Computed values

Q: What does r²SCAN give for a neutral missing I atom (next to 3 K and 3 Rb) in trigonal I3K2Rb (P-3m1, No. 164) (supercell of 24 atoms)?
A: The mean outward relaxation of the nearest neighbours around the defect is -0.035 Å and the maximum change in position of a host atom is 0.051 Å.

Q: What does r²SCAN give for a neutral missing Cd atom in sodalite-type Al6Cd4O12Te (supercell of 46 atoms)?
A: The mean outward relaxation of the nearest neighbours around the defect is 0.116 Å and the maximum change in position of a host atom is 0.162 Å.

Task: estimate the r²SCAN result for a neutral missing Si atom (site 1 of 6) in monoclinic C5GeSi6 (Pm, No. 6) (supercell of 24 atoms).
Answer: mean outward relaxation of the nearest neighbours around the defect 0.013 Å and maximum change in position of a host atom 1.843 Å

Q: What does r²SCAN give for a neutral missing Ti atom (site 1 of 2) in rhombohedral BaS8Ti4 (R-3m, No. 166) (supercell of 26 atoms)?
A: The mean outward relaxation of the nearest neighbours around the defect is -0.022 Å and the maximum change in position of a host atom is 0.205 Å.

Task: estimate the r²SCAN result for a neutral Pd vacancy (site 1 of 5) in Y3Pd12Ag (P4/mmm) (32-atom cell).
Answer: mean outward relaxation of the nearest neighbours around the defect -0.016 Å and maximum change in position of a host atom 0.024 Å

Task: estimate the HSE result for a neutral Ga-on-Al antisite (site 1 of 2) in In4GaAl2P7 (Imm2) (28-atom cell).
Answer: mean outward relaxation of the nearest neighbours around the defect 0.006 Å and maximum change in position of a host atom 0.008 Å

Task: estimate the r²SCAN result for a neutral missing Zn atom (3-fold site) in monoclinic GeN4SiZn2 (Pm, No. 6) (supercell of 32 atoms).
Answer: mean outward relaxation of the nearest neighbours around the defect 0.039 Å and maximum change in position of a host atom 0.132 Å

Q: What does r²SCAN give for a neutral missing Cu atom in tetragonal Cu2NbZr3 (P4/mmm, No. 123) (supercell of 24 atoms)?
A: The mean outward relaxation of the nearest neighbours around the defect is -0.052 Å and the maximum change in position of a host atom is 0.078 Å.

Task: estimate the r²SCAN result for a neutral missing Nb atom (site 3 of 3) in tetragonal Nb5Ru (P4/mmm, No. 123) (supercell of 24 atoms).
Answer: mean outward relaxation of the nearest neighbours around the defect -0.041 Å and maximum change in position of a host atom 0.049 Å

Q: What does r²SCAN give for a neutral missing Al atom (next to 2 As and 2 P) in monoclinic ordered AlP0.5As0.5 (C2, No. 5) (supercell of 36 atoms) (remark: doubtful: the cell, or its vacuum, may be too small for this result)?
A: The mean outward relaxation of the nearest neighbours around the defect is 0.322 Å and the maximum change in position of a host atom is 0.720 Å.

Task: estimate the r²SCAN result for a neutral missing Zn atom in tetragonal RuSn4Zn (I4/mcm, No. 140) (supercell of 24 atoms).
Answer: mean outward relaxation of the nearest neighbours around the defect -0.043 Å and maximum change in position of a host atom 0.140 Å

Q: What does r²SCAN give for a neutral missing Cd atom in hexagonal CdPb3Zr5 (P6_3/mcm, No. 193) (supercell of 36 atoms)?
A: The mean outward relaxation of the nearest neighbours around the defect is -0.106 Å and the maximum change in position of a host atom is 0.157 Å.

Task: estimate the r²SCAN result for a neutral missing In atom in tetragonal ordered In0.4Ga0.6P (I-4m2, No. 119) (supercell of 30 atoms).
Answer: mean outward relaxation of the nearest neighbours around the defect -0.241 Å and maximum change in position of a host atom 0.324 Å

Q: What does r²SCAN give for a neutral missing Ge atom in tetragonal CrGeO4 (I4_1md, No. 109) (supercell of 36 atoms)?
A: The mean outward relaxation of the nearest neighbours around the defect is 0.131 Å and the maximum change in position of a host atom is 0.219 Å.

Q: What does r²SCAN give for a neutral missing Ti atom in orthorhombic GeIrTi (Pnma, No. 62) (supercell of 24 atoms)?
A: The mean outward relaxation of the nearest neighbours around the defect is -0.050 Å and the maximum change in position of a host atom is 0.304 Å.

Task: estimate the r²SCAN result for a neutral missing C atom (site 2 of 2) in trigonal CHfW (P31m, No. 157) (supercell of 27 atoms).
Answer: mean outward relaxation of the nearest neighbours around the defect 0.007 Å and maximum change in position of a host atom 0.036 Å

Task: estimate the HSE result for a neutral As vacancy (site 1 of 2) in Ga6AlP5As2 (Cm) (42-atom cell).
Answer: mean outward relaxation of the nearest neighbours around the defect -0.178 Å and maximum change in position of a host atom 0.527 Å

Task: estimate the r²SCAN result for a neutral missing Ta atom in rhombohedral KLi6O6Ta (R-3m, No. 166) (supercell of 56 atoms).
Answer: mean outward relaxation of the nearest neighbours around the defect 0.245 Å and maximum change in position of a host atom 0.345 Å

Q: What does r²SCAN give for a neutral P-on-Zn antisite in tetragonal PPd5Zn (P4/mmm, No. 123) (supercell of 28 atoms)?
A: The mean outward relaxation of the nearest neighbours around the defect is 0.000 Å and the maximum change in position of a host atom is 0.463 Å.

Q: What does r²SCAN give for a neutral Ag-on-Ga antisite (9-fold site) in rhombohedral Ag6Ga8In (R-3, No. 148) (supercell of 30 atoms)?
A: The mean outward relaxation of the nearest neighbours around the defect is 0.011 Å and the maximum change in position of a host atom is 0.244 Å.

Q: What does r²SCAN give for a neutral Nb-on-Mo antisite (next to 3 C and 3 N) in hexagonal C2Mo3N2Nb (P-6m2, No. 187) (supercell of 32 atoms)?
A: The mean outward relaxation of the nearest neighbours around the defect is 0.022 Å and the maximum change in position of a host atom is 0.029 Å.

Q: What does r²SCAN give for a neutral missing Sc atom in rock-salt PSc (supercell of 32 atoms)?
A: The mean outward relaxation of the nearest neighbours around the defect is 0.023 Å and the maximum change in position of a host atom is 0.031 Å.

Q: What does GGA-PBEsol give for a neutral Cr-on-Li antisite in monoclinic CrLiS2 (C2/m, No. 12) (supercell of 32 atoms)?
A: The mean outward relaxation of the nearest neighbours around the defect is -0.047 Å and the maximum change in position of a host atom is 0.114 Å.

Task: estimate the GGA-PBEsol result for a neutral missing Y atom (14-fold site) in triclinic SbY3 (P1, No. 1) (supercell of 32 atoms).
Answer: mean outward relaxation of the nearest neighbours around the defect 0.016 Å and maximum change in position of a host atom 0.261 Å

Q: What does r²SCAN give for a neutral missing Ti atom (next to 6 N) in rhombohedral CN4NbTi4 (R-3m, No. 166) (supercell of 40 atoms)?
A: The mean outward relaxation of the nearest neighbours around the defect is 0.081 Å and the maximum change in position of a host atom is 0.146 Å.

Task: estimate the r²SCAN result for a neutral Al-on-Pt antisite in rhombohedral Al4Co2PtRu (R-3m, No. 166) (supercell of 32 atoms).
Answer: mean outward relaxation of the nearest neighbours around the defect -0.005 Å and maximum change in position of a host atom 0.030 Å

Task: estimate the GGA-PBEsol result for a neutral Ag vacancy in KAg3CdC6N6 (P312) (34-atom cell).
Answer: mean outward relaxation of the nearest neighbours around the defect 0.215 Å and maximum change in position of a host atom 0.821 Å

Q: What does r²SCAN give for a neutral missing Cd atom (site 5 of 7) in triclinic Cd7S2Se6Sn (P1, No. 1) (supercell of 32 atoms)?
A: The mean outward relaxation of the nearest neighbours around the defect is 0.011 Å and the maximum change in position of a host atom is 0.162 Å.

Task: estimate the r²SCAN result for a neutral missing Ti atom (site 2 of 3) in orthorhombic Al8TaTi3 (Amm2, No. 38) (supercell of 36 atoms).
Answer: mean outward relaxation of the nearest neighbours around the defect -0.029 Å and maximum change in position of a host atom 0.114 Å

Q: What does GGA-PBEsol give for a neutral missing O atom in rhombohedral F4OU (R3m, No. 160) (supercell of 36 atoms)?
A: The mean outward relaxation of the nearest neighbours around the defect is -0.540 Å and the maximum change in position of a host atom is 2.377 Å.

Task: estimate the r²SCAN result for a neutral As-on-Ga antisite (next to 2 As and 2 P) in orthorhombic As2Ga4NP (Amm2, No. 38) (supercell of 32 atoms).
Answer: mean outward relaxation of the nearest neighbours around the defect 0.044 Å and maximum change in position of a host atom 0.371 Å

Q: What does r²SCAN give for a neutral missing Zr atom in tetragonal N3Y2Zr (I4/mmm, No. 139) (supercell of 30 atoms)?
A: The mean outward relaxation of the nearest neighbours around the defect is 0.257 Å and the maximum change in position of a host atom is 0.287 Å.